DFT results

r²SCAN predicts that La₂GaGe₃ (Pmm2, no. 25) has a Drude plasma energy ħΩ_p of 3.97 eV, a root-mean-square Fermi velocity of 5.40 ×10⁵ m/s, a ρ·λ of 18.0 ×10⁻¹⁶ Ω m², a minimum plasma frequency of 3.25 eV, a maximum plasma energy ħω_p of 4.63 eV and a ρλ product along the best axis of 14.3 ×10⁻¹⁶ Ω m².

r²SCAN predicts that Y₄Ir₂InGe₄ (C2/m, no. 12) has a Drude plasma energy ħΩ_p of 2.36 eV, a root-mean-square Fermi velocity of 2.86 ×10⁵ m/s, a ρ·λ of 28.1 ×10⁻¹⁶ Ω m², a minimum plasma frequency of 2.08 eV, a maximum plasma energy ħω_p of 2.69 eV and a ρλ product along the best axis of 22.2 ×10⁻¹⁶ Ω m².

r²SCAN gives La₃MnAl₃Si₂ (P6̄2m, no. 189) a Drude plasma energy ħΩ_p of 1.84 eV, a root-mean-square Fermi velocity of 2.74 ×10⁵ m/s and a ρ·λ of 42.5 ×10⁻¹⁶ Ω m².

r²SCAN gives Zr6Co2In (Immm) a Drude plasma energy ħΩ_p of 1.64 eV, a root-mean-square Fermi velocity of 1.67 ×10⁵ m/s, a ρ·λ of 33.1 ×10⁻¹⁶ Ω m², a minimum plasma frequency of 1.56 eV, a maximum plasma energy ħω_p of 1.70 eV and a ρλ product along the best axis of 31.3 ×10⁻¹⁶ Ω m².

r2SCAN+rVV10 predicts that PdSn₄As₂ (C2/m, no. 12) has a Drude plasma energy ħΩ_p of 4.51 eV, a root-mean-square Fermi velocity of 9.07 ×10⁵ m/s, a ρ·λ of 23.6 ×10⁻¹⁶ Ω m², a minimum plasma frequency of 1.75 eV, a maximum plasma energy ħω_p of 5.93 eV and a ρλ product along the best axis of 13.9 ×10⁻¹⁶ Ω m².

r²SCAN gives Hf₃NiIr₂ZnGa₂ (Amm2, no. 38) a Drude plasma energy ħΩ_p of 2.70 eV, a root-mean-square Fermi velocity of 2.60 ×10⁵ m/s, a ρ·λ of 19.8 ×10⁻¹⁶ Ω m², a minimum plasma frequency of 1.93 eV, a maximum plasma energy ħω_p of 3.59 eV and a ρλ product along the best axis of 11.5 ×10⁻¹⁶ Ω m².

r²SCAN predicts that PtCu₄Au₃ (I4/mmm, no. 139) has a Drude plasma energy ħΩ_p of 6.87 eV, a root-mean-square Fermi velocity of 10.1 ×10⁵ m/s, a ρ·λ of 10.7 ×10⁻¹⁶ Ω m², a minimum plasma frequency of 6.79 eV, a maximum plasma energy ħω_p of 7.05 eV and a ρλ product along the best axis of 10.3 ×10⁻¹⁶ Ω m².

r²SCAN predicts that InAl₂Ge₂ (P3̄m1, no. 164) has a Drude plasma energy ħΩ_p of 4.89 eV, a root-mean-square Fermi velocity of 7.44 ×10⁵ m/s, a ρ·λ of 17.4 ×10⁻¹⁶ Ω m², a minimum plasma frequency of 4.84 eV, a maximum plasma energy ħω_p of 4.92 eV and a ρλ product along the best axis of 17.2 ×10⁻¹⁶ Ω m².

r²SCAN gives lithium monoboride (P6₃/mmc, no. 194) a Drude plasma energy ħΩ_p of 4.91 eV, a root-mean-square Fermi velocity of 7.53 ×10⁵ m/s, a ρ·λ of 17.5 ×10⁻¹⁶ Ω m², a minimum plasma frequency of 2.56 eV, a maximum plasma energy ħω_p of 7.71 eV and a ρλ product along the best axis of 7.23 ×10⁻¹⁶ Ω m².

r²SCAN gives HfZr₂ (Pnma, no. 62) a Drude plasma energy ħΩ_p of 3.75 eV, a root-mean-square Fermi velocity of 4.24 ×10⁵ m/s, a ρ·λ of 15.7 ×10⁻¹⁶ Ω m², a minimum plasma frequency of 3.43 eV, a maximum plasma energy ħω_p of 4.08 eV and a ρλ product along the best axis of 12.0 ×10⁻¹⁶ Ω m².

r²SCAN gives V2CoB2 (P4/mbm) a Drude plasma energy ħΩ_p of 3.31 eV, a root-mean-square Fermi velocity of 3.31 ×10⁵ m/s, a ρ·λ of 15.8 ×10⁻¹⁶ Ω m², a minimum plasma frequency of 3.09 eV, a maximum plasma energy ħω_p of 3.70 eV and a ρλ product along the best axis of 13.0 ×10⁻¹⁶ Ω m².

r²SCAN gives HoSnGe (Cmcm, no. 63) a Drude plasma energy ħΩ_p of 5.38 eV, a root-mean-square Fermi velocity of 8.15 ×10⁵ m/s, a ρ·λ of 15.0 ×10⁻¹⁶ Ω m², a minimum plasma frequency of 3.52 eV, a maximum plasma energy ħω_p of 6.69 eV and a ρλ product along the best axis of 10.2 ×10⁻¹⁶ Ω m².

r2SCAN+U predicts that Mn₃O₂F₄ (C2, no. 5) has a Drude plasma energy ħΩ_p of 1.05 eV, a root-mean-square Fermi velocity of 1.73 ×10⁵ m/s, a ρ·λ of 88.5 ×10⁻¹⁶ Ω m², a minimum plasma frequency of 0.57 eV, a maximum plasma energy ħω_p of 1.56 eV and a ρλ product along the best axis of 46.0 ×10⁻¹⁶ Ω m².

r²SCAN predicts that MoNiIr (P2₁/m, no. 11) has a Drude plasma energy ħΩ_p of 4.23 eV, a root-mean-square Fermi velocity of 3.52 ×10⁵ m/s, a ρ·λ of 10.5 ×10⁻¹⁶ Ω m², a minimum plasma frequency of 3.69 eV, a maximum plasma energy ħω_p of 4.91 eV and a ρλ product along the best axis of 8.31 ×10⁻¹⁶ Ω m².

r²SCAN gives TiNbGa (P6₃/mmc, no. 194) a Drude plasma energy ħΩ_p of 3.41 eV, a root-mean-square Fermi velocity of 4.31 ×10⁵ m/s, a ρ·λ of 19.2 ×10⁻¹⁶ Ω m², a minimum plasma frequency of 2.92 eV, a maximum plasma energy ħω_p of 4.23 eV and a ρλ product along the best axis of 12.0 ×10⁻¹⁶ Ω m².

r²SCAN predicts that MgIn₂ (Cmcm, no. 63) has a Drude plasma energy ħΩ_p of 8.55 eV, a root-mean-square Fermi velocity of 13.0 ×10⁵ m/s, a ρ·λ of 9.28 ×10⁻¹⁶ Ω m², a minimum plasma frequency of 8.13 eV, a maximum plasma energy ħω_p of 8.76 eV and a ρλ product along the best axis of 8.92 ×10⁻¹⁶ Ω m².

r²SCAN predicts that Mg₂MnB₆ (Pbam, no. 55) has a Drude plasma energy ħΩ_p of 2.89 eV, a root-mean-square Fermi velocity of 5.49 ×10⁵ m/s, a ρ·λ of 32.9 ×10⁻¹⁶ Ω m², a minimum plasma frequency of 0.58 eV, a maximum plasma energy ħω_p of 4.88 eV and a ρλ product along the best axis of 11.7 ×10⁻¹⁶ Ω m².

r²SCAN gives Sc₂Zn₂In (P4/mbm, no. 127) a Drude plasma energy ħΩ_p of 3.70 eV, a root-mean-square Fermi velocity of 4.29 ×10⁵ m/s, a ρ·λ of 16.1 ×10⁻¹⁶ Ω m², a minimum plasma frequency of 2.76 eV, a maximum plasma energy ħω_p of 5.08 eV and a ρλ product along the best axis of 8.43 ×10⁻¹⁶ Ω m².

r²SCAN predicts that WRu₃ (Pmmn, no. 59) has a Drude plasma energy ħΩ_p of 5.41 eV, a root-mean-square Fermi velocity of 3.96 ×10⁵ m/s, a ρ·λ of 7.32 ×10⁻¹⁶ Ω m², a minimum plasma frequency of 4.49 eV, a maximum plasma energy ħω_p of 6.59 eV and a ρλ product along the best axis of 4.85 ×10⁻¹⁶ Ω m².

r²SCAN predicts that CaMg6 (Pnma) has a Drude plasma energy ħΩ_p of 3.29 eV, a root-mean-square Fermi velocity of 5.41 ×10⁵ m/s, a ρ·λ of 26.5 ×10⁻¹⁶ Ω m², a minimum plasma frequency of 2.90 eV, a maximum plasma energy ħω_p of 3.73 eV and a ρλ product along the best axis of 21.7 ×10⁻¹⁶ Ω m².

r²SCAN predicts that Zr3Ti (Imm2) has a Drude plasma energy ħΩ_p of 3.71 eV, a root-mean-square Fermi velocity of 3.56 ×10⁵ m/s, a ρ·λ of 14.2 ×10⁻¹⁶ Ω m², a minimum plasma frequency of 3.56 eV, a maximum plasma energy ħω_p of 3.81 eV and a ρλ product along the best axis of 13.8 ×10⁻¹⁶ Ω m².

r2SCAN+rVV10 predicts that CuPdTe₃ (P2₁/m, no. 11) has a Drude plasma energy ħΩ_p of 2.75 eV, a root-mean-square Fermi velocity of 4.20 ×10⁵ m/s, a ρ·λ of 29.6 ×10⁻¹⁶ Ω m², a minimum plasma frequency of 1.72 eV, a maximum plasma energy ħω_p of 3.47 eV and a ρλ product along the best axis of 19.4 ×10⁻¹⁶ Ω m².

r²SCAN predicts that Mo₂Pd₃Pt₂ (C2/m, no. 12) has a Drude plasma energy ħΩ_p of 3.78 eV, a root-mean-square Fermi velocity of 3.54 ×10⁵ m/s, a ρ·λ of 13.6 ×10⁻¹⁶ Ω m², a minimum plasma frequency of 3.65 eV, a maximum plasma energy ħω_p of 3.86 eV and a ρλ product along the best axis of 12.8 ×10⁻¹⁶ Ω m².

r²SCAN predicts that PaCuP₂ (I4/mmm, no. 139) has a Drude plasma energy ħΩ_p of 2.90 eV, a root-mean-square Fermi velocity of 2.89 ×10⁵ m/s, a ρ·λ of 18.4 ×10⁻¹⁶ Ω m², a minimum plasma frequency of 1.30 eV, a maximum plasma energy ħω_p of 3.43 eV and a ρλ product along the best axis of 13.5 ×10⁻¹⁶ Ω m².